DFT (PBEsol) run on K₂ZnSiS₄ in I4̄ (remark: without LO-TO splitting) finished: maximum zone-center phonon frequency (no LO-TO splitting) = 503 cm⁻¹